Simulation summary

[HSE06] R-Nb2O5 (space group C2/m), +2% biaxial strain in the (010) plane: distance from oxygen to the furthest atom in its first coordination sphere = 2.238 Å, strain component in the direction normal to (010) = -1.303 %
[HSE06+D3] alpha-oxygen (O), at 1.5 GPa: distance from oxygen to the furthest atom in its first coordination sphere = 1.208 Å, volume change = -17.24 %
[HSE06] CsNa₂TaSe₃O (space group Cm, #8), at 2 GPa: distance from oxygen to the furthest atom in its first coordination sphere = 1.781 Å, volume change = -10.12 %
[r2SCAN] weberite-type La₃NbO₇ (space group Pnma, #62), +1.2% isotropic strain within the (100) plane: distance from oxygen to the furthest atom in its first coordination sphere = 2.473 Å, strain component in the direction normal to (100) = -0.854 %
[rVV10] C₂₆H₁₇F₂NO₄ (space group P-1, #2), at 4 GPa: distance from oxygen to the furthest atom in its first coordination sphere = 1.460 Å, volume change = -15.02 %
[HSE06] orthorhombic CaZrO₃ (space group Pnma, #62), at 4 GPa: distance from oxygen to the furthest atom in its first coordination sphere = 2.427 Å, volume change = -2.295 %
[HSE06+D3] C₄Cl₆Ge₂O₄Ru (space group P2₁/c, #14), at 2 GPa: distance from oxygen to the furthest atom in its first coordination sphere = 1.131 Å, volume change = -14.25 %
[r2SCAN] TiSi2O6 (space group C2), +3.6% uniaxial strain along [010]: distance from oxygen to the furthest atom in its first coordination sphere = 1.808 Å
[r2SCAN] MnGa₂SbO₈ (space group Cmmm, #65), at 20 GPa: distance from oxygen to the furthest atom in its first coordination sphere = 1.971 Å, volume change = -7.565 %
[r2SCAN] Nb₁₂O₂₉ (space group C2/m, #12), +0.8% isotropic strain within the (100) plane: distance from oxygen to the furthest atom in its first coordination sphere = 2.397 Å, strain component in the direction normal to (100) = -0.764 %
[r2SCAN] La4IrO7 (space group C2/m), at 2 GPa: distance from oxygen to the furthest atom in its first coordination sphere = 2.520 Å, volume change = -1.597 %
[rVV10] C22H12N2O2S (space group P-1), at 2 GPa: distance from oxygen to the furthest atom in its first coordination sphere = 1.457 Å, volume change = -9.425 %
[HSE06+D3] C₆H₇N₃OS (space group P2₁/c, #14), at 4 GPa: distance from oxygen to the furthest atom in its first coordination sphere = 1.253 Å, volume change = -17.43 %
[r²SCAN+D3(BJ)] C₇H₁₀O₅ (space group P2₁, #4): distance from oxygen to the furthest atom in its first coordination sphere = 1.473 Å
[rVV10] C₂₉H₂₃OP (space group Cc, #9), at 2 GPa: distance from oxygen to the furthest atom in its first coordination sphere = 1.513 Å, volume change = -9.987 %
[HSE06] SrSnO₃ (space group Imma, #74), +1% isotropic strain within the (100) plane: distance from oxygen to the furthest atom in its first coordination sphere = 2.076 Å, strain component in the direction normal to (100) = -0.637 %
[r²SCAN+D3(BJ)] CN₆O (space group Pnma, #62), at 2 GPa: distance from oxygen to the furthest atom in its first coordination sphere = 1.216 Å, volume change = -9.904 %
[HSE06+D3] C₆H₈O₄ (space group P1, #1), +3.6% isotropic strain within the (010) plane: distance from oxygen to the furthest atom in its first coordination sphere = 1.436 Å
[r²SCAN+rVV10] Pb4Cd2O4BrCl3 (space group P1), +0.75% biaxial strain in the (010) plane: distance from oxygen to the furthest atom in its first coordination sphere = 2.353 Å, strain component in the direction normal to (010) = -0.643 %
[r2SCAN] Ca₃Cu₂O₅ (space group Immm, #71), -0.5% isotropic strain within the (010) plane: distance from oxygen to the furthest atom in its first coordination sphere = 1.933 Å, strain component in the direction normal to (010) = 0.300 %
[PBEsol] Hf₂TiSiO₈ (space group Cmm2, #35), -3% isotropic strain within the (001) plane: distance from oxygen to the furthest atom in its first coordination sphere = 2.075 Å, strain component in the direction normal to (001) = 1.996 %
[HSE06] monoclinic InTaO₄, +1% isotropic strain within the (001) plane: distance from oxygen to the furthest atom in its first coordination sphere = 2.142 Å, strain component in the direction normal to (001) = -0.864 %
[r2SCAN] LiMgFeO₃ (space group Imm2, #44), ε_[001] = -0.75%, uniaxial: distance from oxygen to the furthest atom in its first coordination sphere = 2.201 Å, average transverse strain = 0.108 %
[HSE06] Ca2SnO4 (space group Pbam), +1.5% biaxial strain in the (010) plane: distance from oxygen to the furthest atom in its first coordination sphere = 2.524 Å, strain component in the direction normal to (010) = -1.438 %